First-principles data

* Bi4InSe7 (space group P-3m1): r2SCAN+rVV10 intensity reflection coefficient at 450 nm 55 %, intensity reflection coefficient at 550 nm 47 %, intensity reflection coefficient at 633 nm 44 %, intensity reflection coefficient at 650 nm 44 %
* Y3SiS2 (space group P-3m1, trigonal): r²SCAN intensity reflection coefficient at 450 nm 30 %, intensity reflection coefficient at 550 nm 34 %, intensity reflection coefficient at 633 nm 38 %, intensity reflection coefficient at 650 nm 38 %
* SrMn3Ge2 (space group P63/mmc, hexagonal): r²SCAN intensity reflection coefficient at 450 nm 36 %, intensity reflection coefficient at 550 nm 41 %, intensity reflection coefficient at 633 nm 38 %, intensity reflection coefficient at 650 nm 38 %
* Ti3Ga4 (space group I4/mmm, tetragonal): r²SCAN intensity reflection coefficient at 450 nm 48 %, intensity reflection coefficient at 550 nm 51 %, intensity reflection coefficient at 633 nm 48 %, intensity reflection coefficient at 650 nm 49 %
* Ti2NbAlB8 (space group P6/mmm, hexagonal): r²SCAN intensity reflection coefficient at 450 nm 57 %, intensity reflection coefficient at 550 nm 57 %, intensity reflection coefficient at 633 nm 58 %, intensity reflection coefficient at 650 nm 58 %
* Zr6Zn5Sn (space group Immm, orthorhombic): r²SCAN intensity reflection coefficient at 450 nm 49 %, intensity reflection coefficient at 550 nm 48 %, intensity reflection coefficient at 633 nm 51 %, intensity reflection coefficient at 650 nm 52 %
* Au7Zn2Al (space group P3m1): r²SCAN intensity reflection coefficient at 450 nm 64 %, intensity reflection coefficient at 550 nm 81 %, intensity reflection coefficient at 633 nm 89 %, intensity reflection coefficient at 650 nm 89 %
* TiVAl (space group P63/mmc): r²SCAN intensity reflection coefficient at 450 nm 54 %, intensity reflection coefficient at 550 nm 59 %, intensity reflection coefficient at 633 nm 56 %, intensity reflection coefficient at 650 nm 55 %
* Y2CuZn4Al3 (space group P-4m2, tetragonal): r²SCAN intensity reflection coefficient at 450 nm 49 %, intensity reflection coefficient at 550 nm 50 %, intensity reflection coefficient at 633 nm 51 %, intensity reflection coefficient at 650 nm 50 %
* Pd6PtGe (space group Cmmm, orthorhombic): r²SCAN intensity reflection coefficient at 450 nm 57 %, intensity reflection coefficient at 550 nm 60 %, intensity reflection coefficient at 633 nm 64 %, intensity reflection coefficient at 650 nm 64 %
* Mg2AuBi (space group P4/mmm): r²SCAN intensity reflection coefficient at 450 nm 64 %, intensity reflection coefficient at 550 nm 79 %, intensity reflection coefficient at 633 nm 84 %, intensity reflection coefficient at 650 nm 85 %
* CsCl-type europium sulfide: r²SCAN intensity reflection coefficient at 450 nm 26 %, intensity reflection coefficient at 550 nm 20 %, intensity reflection coefficient at 633 nm 16 %, intensity reflection coefficient at 650 nm 15 %